r2SCAN with HSE06 band edges + a polaron self-interaction correction run on indium gallium zinc oxide (R3m), Na replacing Ga finished: zero phonon line (electron capture at charge -1) = 1.39 eV, relaxation energy (electron capture at charge -1) = 0.91 eV, mean phonon energy (electron capture at charge -1) = 46 meV, lower bound on the Huang Rhys factor (electron capture at charge -1) = 19.7, classical barrier to nonradiative capture (electron capture at charge -1) = 0.06 eV
rev-vdW-DF2//r2SCAN+rVV10 run on methylated amorphous SiO2 (a model of SiOCH), with 2.8 Si-CH3 and 1.4 OH per nm², reaction O-[C4H12NSi]* + Ru(dmpd)2 → O-Ru(dmpd)* + [C4H12NSi]dmpd (Ru(dmpd)2 = bis(2,4-dimethylpentadienyl)ruthenium) at a full inhibitor layer of bis(dimethylamino)dimethylsilane (bound by SiMe2(NMe2)2 + H* → SiC4H12N* + C2H7N; 0.7 per nm²), 1.45 nm² cell (remark: not checked against measurements; from a constrained structure, not a true saddle; one patch of a glass that a learned potential made; the slab may have a lower form) finished: transition-state energy (relative to the separated reactants) = 4.12 eV, activation barrier (from the adsorbed state) = 4.78 eV